Computed values

O-covered Ir(111) (0.25 ML, fcc sites, 2×2), C atom (bonded to 2 H and C, and to Ir of the surface; one of 2 alike) of intact adsorbed C2H4, surface coverage 0.98 nm⁻² by r²SCAN ΔSCF on r²SCAN+rVV10 geometries (remark: not checked against measurements) → binding-energy shift ΔE_B of the C 1s level from that of C bound to 2 H and one C in gaseous C2H4 after addition of the adsorbate-free surface's work function φ -1.55 eV, initial-state C 1s CLS vs C bonded to 2 H and C in C2H4(g), with the adsorbate-free surface work function Φ added 1.74 eV, C 1s final-state shift vs. C bonded to 2 H and one C in gas-phase C2H4 after addition of the adsorbate-free substrate's work function -3.29 eV
α-cristobalite SiO2(101) surface with 4.9 single silanol groups per nm², C atom (in C12H34N4Zr; bonded to 2 H, N and C; one of 4 alike) of reacted Zr(NEtMe)4 (turned into C12H34N4Zr (with H2 from the slab, on O)), surface coverage 0.61 nm⁻² by HSE06 ΔSCF on r²SCAN+rVV10 geometries (remark: not checked against measurements; other products may be lower) → core-level C 1s binding-energy shift (relative to C bonded to 2 H, N and C in gaseous Zr(NEtMe)4) 1.00 eV
clean (0001) surface of β-Si3N4, C atom (bonded to 2 H, C and S) of intact adsorbed EtSH, surface coverage 0.67 nm⁻² by HSE06 ΔSCF on r²SCAN+rVV10 geometries (remark: not checked against measurements; the surface is metastable, as it has a lower form; at best metastable, as a reacted form is lower) → core-level C 1s binding-energy shift (relative to C bonded to 2 H, C and S in gaseous EtSH) -0.04 eV
hydroxylated m-HfO2(-111) with terminal and bridging OH coverages of 2.3 and 2.3 nm⁻², C atom (bonded to 3 H and C; one of 3 alike) of intact adsorbed NEt3, surface coverage 0.76 nm⁻² by HSE06 ΔSCF on r²SCAN+rVV10 geometries (remark: not checked against measurements) → core-level C 1s binding-energy shift (relative to C bonded to 3 H and C in gaseous NEt3) -0.06 eV
adsorbate-free Ru(0001), C atom (in C8H10ORu; bonded to 2 H, C and Ru) of reacted RuCpEt(CO)2 (split into C8H10ORu (on Ru) and CO (on Ru)), surface coverage 0.99 nm⁻² by r²SCAN ΔSCF on r²SCAN+rVV10 geometries (remark: not checked against measurements; other products may be lower) → core-level C 1s binding-energy shift (relative to C bonded to 2 H, C and Ru in gaseous RuCpEt(CO)2, after adding the adsorbate-free surface's work function) -1.08 eV, initial-state part of the C 1s shift (relative to C bonded to 2 H, C and Ru in gaseous RuCpEt(CO)2, after adding the adsorbate-free surface's work function) 1.47 eV, final-state (screening) part of the C 1s shift (relative to C bonded to 2 H, C and Ru in gaseous RuCpEt(CO)2, after adding the adsorbate-free surface's work function) -2.55 eV
clean NiSi(010) surface (indexed in Pnma with b as the shortest axis), C atom (in C4H10AlO; bonded to 3 H and Al) of reacted AlMe2(OiPr) (split into C4H10AlO (on Ni and Si) and CH3 (on Si)), surface coverage 0.44 nm⁻² by PBEsol ΔSCF on r²SCAN+rVV10 geometries (remark: not checked against measurements; the thin slab distorts; the surface is metastable, as it has a lower form; other products may be lower) → C 1s core-level shift vs. C bonded to 3 H and Al in gaseous AlMe2(OiPr) (adsorbate-free surface work function added) -1.56 eV
GaN(10-10) (clean surface), C atom (in CH3; bonded to 3 H, and to Ga of the surface) of reacted SiMe3Cl (split into C2H6ClSi (on Ga and N) and CH3 (on Ga)), surface coverage 1.01 nm⁻² by r²SCAN ΔSCF on r²SCAN+rVV10 geometries (remark: not checked against measurements; other products may be lower) → C 1s binding energy shift relative to C bonded to 3 H and one Si in gas-phase SiMe3Cl -1.68 eV, initial-state part of the C 1s shift (relative to C bonded to 3 H and Si in gaseous SiMe3Cl) 0.16 eV, final-state (screening) part of the C 1s shift (relative to C bonded to 3 H and Si in gaseous SiMe3Cl) -1.84 eV
Mo(110), with half a layer of O in threefold hollows (2×1), C atom (bonded to N and 2 C; one of 2 alike) of intact adsorbed benzotriazole, coverage 0.89 per nm² by RPBE ΔSCF on r²SCAN+rVV10 geometries (remark: not checked against measurements) → core-level C 1s binding-energy shift (relative to C bonded to N and 2 C in gaseous benzotriazole, 1.38, 1.40 and 1.41 Å from its heavy neighbours, after adding the adsorbate-free surface's work function) -0.55 eV
adsorbate-free W(110), C atom (in C8H13Pt; bonded to H and 2 C) of reacted Pt(MeCp)Me3 (split into C8H13Pt (on W) and CH3 (on W)), surface coverage 0.88 nm⁻² by r²SCAN ΔSCF on r²SCAN+rVV10 geometries (remark: not checked against measurements; other products may be lower) → core-level C 1s binding-energy shift (relative to C bonded to H, 2 C and Pt in gaseous Pt(MeCp)Me3, 1.41, 1.43 and 2.33 Å from its heavy neighbours, after adding the adsorbate-free surface's work function) -1.67 eV, initial-state part of the C 1s shift (relative to C bonded to H, 2 C and Pt in gaseous Pt(MeCp)Me3, 1.41, 1.43 and 2.33 Å from its heavy neighbours, after adding the adsorbate-free surface's work function) 1.35 eV, final-state (screening) part of the C 1s shift (relative to C bonded to H, 2 C and Pt in gaseous Pt(MeCp)Me3, 1.41, 1.43 and 2.33 Å from its heavy neighbours, after adding the adsorbate-free surface's work function) -3.02 eV
GaAs(110) (clean surface), C atom (in CH3; bonded to 3 H, and to Ga of the surface) of reacted GaMe3 (split into C2H6Ga (on As) and CH3 (on Ga)), surface coverage 0.74 nm⁻² by HSE06 ΔSCF on r²SCAN+rVV10 geometries (remark: not checked against measurements; other products may be lower) → C 1s BE shift relative to C coordinated to 3 H and one Ga in trimethylgallium (TMG) vapor -1.58 eV
bare α-Al2O3(0001), C atom (bonded to 3 H and C; one of 2 alike) of intact adsorbed ZnEt2, coverage 0.73 per nm² by r²SCAN ΔSCF on r²SCAN+rVV10 geometries (remark: not checked against measurements; at best metastable, as a reacted form is lower) → core-level C 1s binding-energy shift (relative to C bonded to 3 H and C in gaseous ZnEt2) -0.20 eV, initial-state part of the C 1s shift (relative to C bonded to 3 H and C in gaseous ZnEt2) 0.71 eV, final-state (screening) part of the C 1s shift (relative to C bonded to 3 H and C in gaseous ZnEt2) -0.91 eV
Si(100)-(2×1) with the dangling bond of every dimer atom saturated by one H, C atom (in C5H6F3O2; bonded to 3 H and C) of reacted trifluoroacetylacetone (enol) (turned into C5H6F3O2 (with H from the slab, on Si)), surface coverage 0.85 nm⁻² by HSE06 ΔSCF on r²SCAN+rVV10 geometries (remark: not checked against measurements; other products may be lower) → core-level C 1s binding-energy shift (relative to C bonded to 3 H and C in gaseous Htfac) -1.77 eV
H-terminated Si0.5Ge0.5(100)-(2×1) (one H per dimer atom), C atom (in C3H9Si; bonded to 3 H and Si; one of 3 alike) of the adsorbed product of the step Si-H* + SiMe3(NMe2) → Si-SiMe3* + HNMe2, surface coverage 0.82 nm⁻² by r²SCAN ΔSCF on r²SCAN+rVV10 geometries (remark: not checked against measurements; one random arrangement of the alloy; the product may have lower forms) → C 1s core-level shift (CLS) from the C site with 3 H and one Si as nearest neighbors in an isolated DMATMS molecule -0.96 eV, initial-state shift ΔE_init(C 1s) relative to C bonded to 3 H and Si in a free Me3SiNMe2 molecule 0.55 eV, C 1s XPS shift, final-state part (ref. C bonded to 3 H and 1 Si in SiMe3(NMe2) gas) -1.51 eV
bare Rh(111), C atom (bonded to N and 2 C, and to Rh of the surface; one of 2 alike) of intact adsorbed benzotriazole, coverage 1.01 per nm² by RPBE ΔSCF on r²SCAN+rVV10 geometries (remark: not checked against measurements) → core-level C 1s binding-energy shift (relative to C bonded to N and 2 C in gaseous benzotriazole, 1.38, 1.40 and 1.41 Å from its heavy neighbours, after adding the adsorbate-free surface's work function) -0.75 eV
TiN(100) (clean surface), C atom (in C6H18HfN3; bonded to 3 H and N; one of 6 alike) of the adsorbed product of the step Hf(NMe2)4 → Hf(NMe2)3* + NMe2*, surface coverage 0.86 nm⁻² by r²SCAN ΔSCF on r²SCAN+rVV10 geometries (remark: not checked against measurements; the program warned about the relaxation's electronic state; the product may have lower forms; the hole is probably overscreened in this small cell) → C 1s CLS (reference: C bonded to 3 H and N in gaseous Hf(NMe2)4, adsorbate-free surface WF added) -1.56 eV, final-state (screening) part of the C 1s shift (relative to C bonded to 3 H and N in gaseous Hf(NMe2)4, after adding the adsorbate-free surface's work function) -2.04 eV
SiO2-covered 4H-SiC(1-100), C atom (bonded to 1 O at 1.53 Å and 3 Si at 1.89 to 1.92 Å; 2.2 Å from the defect's centre; 1.1 Å into the 4H-SiC from the interface) at interstitial H (charge +1; 0.5 Å into the amorphous SiO2 from the interface) in a stack by r²SCAN ΔSCF on HSE06 geometries (remark: atoms' shifts narrowly missed their lab check; one small model of the interface) → C 1s BE shift vs. the same atom without the defect 1.17 eV
B1 MgO, C dopant on an O site, charge +4, atom: C with 3 O at 1.47 Å and 4 Mg at 2.14 to 2.24 Å, part of the defect by r²SCAN ΔSCF (remark: such values missed their lab check) → C 1s core-level binding energy shift relative to substitutional C on the O site in charge state -2 12.97 eV, initial-state contribution to the C 1s core-level shift relative to substitutional C on the O site in charge state -2 12.33 eV, final-state screening term in ΔE_B(C 1s) relative to C_O(q = -2) 0.64 eV
pristine (-111) facet of m-ZrO2, C atom (in C2H6N; bonded to 3 H and N; 1.5 Å above the adsorbate-free surface's top heavy atom) of the adsorbed product of the step SiMe3(NMe2) → SiMe3* + NMe2*, surface coverage 0.75 nm⁻² by r²SCAN ΔSCF on r²SCAN+rVV10 geometries (remark: not checked against measurements; the product may have lower forms) → C 1s core-level shift (CLS) from the C site with 3 H and one N as nearest neighbors in an isolated DMATMS molecule -1.21 eV, initial-state shift ΔE_init(C 1s) relative to C bonded to 3 H and N in a free Me3SiNMe2 molecule 0.22 eV, C 1s XPS shift, final-state part (ref. C bonded to 3 H and 1 N in SiMe3(NMe2) gas) -1.43 eV
amorphous InGaZnO4 with 6.9 OH per nm², C atom (bonded to 3 H and Zn; one of 2 alike) of intact adsorbed ZnMe2, coverage 0.86 per nm² by PBEsol ΔSCF on r²SCAN+rVV10 geometries (remark: not checked against measurements; one small patch, and a learned potential made the glass; the surface is metastable, as it has a lower form) → core-level C 1s binding-energy shift (relative to C bonded to 3 H and Zn in gaseous ZnMe2) -1.59 eV